First-principles data

With r²SCAN+rVV10, we obtain for diamond(100)-(2×1), with one H on each dimer atom, after replacing 1.0 H per nm² by Cl (1.01 nm² cell) a mean Bader charge (added Cl bonded to 1 C) of -0.33 e and a mean Cl-C bond length (added Cl bonded to 1 C) of 1.821 Å.
With r²SCAN+rVV10 on r²SCAN geometries, we obtain for an extra Ir atom in organosilicate low-k glass (SiCOH) with one methyl group bonded to each Si (charge state 0, ground-state site in each structural model, averaged over models) (remark: not checked against measurements; the glass is a bond-switching model) a solution energy (against bulk Ir) of 4.05 eV and a solution energy (against a free Ir atom) of -3.52 eV.
With HSE06, we obtain for Sb on Si's site next to a vacancy of Si in diamond cubic Si (Fd-3m) (in its lowest form at each charge) (remark: the spin is unsure) a lowest principal value of the elastic dipole (positive if it expands the crystal) (charge +1, Fermi level at the valence band top) of -13.5 eV, a middle principal value of the elastic dipole (positive if it expands the crystal) (charge +1, Fermi level at the valence band top) of -4.2 eV and a highest principal value of the elastic dipole (positive if it expands the crystal) (charge +1, Fermi level at the valence band top) of 6.3 eV.
Calculations on an added Ru atom in a-As2Se3 (q = 0, mean over supercells) with r²SCAN+rVV10 on r²SCAN geometries (remark: not checked against measurements; a learned potential made the glass; the guest binds to a flaw of the glass in some cells; a lower path may be missing) yield a barrier to migrate 10 Å from its lowest site of 2.59 eV.